DFT results

rSCAN predicts that Co5Cu4 [I4/mmm] has a total magnetic moment per atom of 1.03 Bohr magnetons per atom.
optPBE-vdW predicts that FeCo2Ni9 [P4/mmm] (under 2 GPa) has a total magnetic moment per atom of 0.95 Bohr magnetons per atom.
r²SCAN gives MnPd11 [Immm] ((001) plane strained biaxially by +0.8%) (remark: not the ground state) a total magnetic moment per atom of 0.67 Bohr magnetons per atom.
r²SCAN gives Fe7Co2 [P-3m1] a total magnetic moment per atom of 2.50 Bohr magnetons per atom.
N12 gives CrPt7 [I4/mmm] ([001] axis strained uniaxially by -3%) (remark: doubtful) a total magnetic moment per atom of 0.31 Bohr magnetons per atom.
r²SCAN gives iron disilicide [P6/mmm] a total magnetic moment per atom of 0.94 Bohr magnetons per atom.
PBEsol+SOC predicts that cubic cesium manganese chloride ((001) plane strained biaxially by -3%) has a total magnetic moment per atom of 0.00 Bohr magnetons per atom.
Experiment gives Fe3Al0.5Si0.5 (alloy) a saturation moment per atom of 1.38 μB (10 K, spontaneous magnetisation, vibrating sample magnetometer). LDA predicts that Fe6AlSi [R-3m] has a total magnetic moment per atom of 1.37 Bohr magnetons per atom.
PBEsol gives Mn3Cr5Fe3Si5 [R3m] ((0001) plane strained biaxially by -1.5%) (remark: doubtful) a total magnetic moment per atom of 0.03 Bohr magnetons per atom.
LDA predicts that MgMoF6 [Fm-3m] has a total magnetic moment per atom of 0.25 Bohr magnetons per atom.
WC predicts that manganese(III) fluoride [C2/c] (ferromagnetic alignment) has a total magnetic moment per atom of 1.00 Bohr magnetons per atom.
r²SCAN predicts that MnNbCo4 [F-43m] has a total magnetic moment per atom of 1.53 Bohr magnetons per atom.
r²SCAN gives manganese sulfide [P4_2/mnm] (under 7.5 GPa) a total magnetic moment per atom of 0.00 Bohr magnetons per atom.
vdW-DF2 predicts that FePt4Ni4 [I4/mmm] (under uniaxial strain of -2.4% in the [100] direction, other dimensions fixed) has a total magnetic moment per atom of 0.71 Bohr magnetons per atom.
PBEsol+SOC gives UNi2Ge2 [I4/mmm] (remark: not the ground state) a total magnetic moment per atom of 0.26 Bohr magnetons per atom.
HSE06 gives FeCuAs2O6 [R3] (remark: doubtful) a total magnetic moment per atom of 0.30 Bohr magnetons per atom.
HSE03 gives RuCo2NiGe2 [P3m1] (lattice parameters set to RuCo2NiSi2 values) a total magnetic moment per atom of 0.62 Bohr magnetons per atom.
PBEsol gives Mn3Fe2Co [Pm] a total magnetic moment per atom of 1.45 Bohr magnetons per atom.
HSE06 gives Fe2AlSe2 [I4/mmm] a total magnetic moment per atom of 1.23 Bohr magnetons per atom.
LDA+U predicts that CuCoP2O7 [C2] (under 8 GPa) (remark: doubtful) has a total magnetic moment per atom of 0.36 Bohr magnetons per atom.
PBEsol predicts that RhFeNi2O6 [R3] (ordered, space group R3, 100% unlike pairs) has a total magnetic moment per atom of 0.29 Bohr magnetons per atom.
PBEsol gives Sr4Cr3O10 [I4/mmm] ((001) plane strained biaxially by +1.6%) (remark: not the ground state) a total magnetic moment per atom of 0.35 Bohr magnetons per atom.
WC predicts that FeGaIn [Pmmm] (spin-polarized, FM) has a total magnetic moment per atom of 0.24 Bohr magnetons per atom.
r²SCAN gives RuCoSi [P4/nmm] a total magnetic moment per atom of 0.58 Bohr magnetons per atom.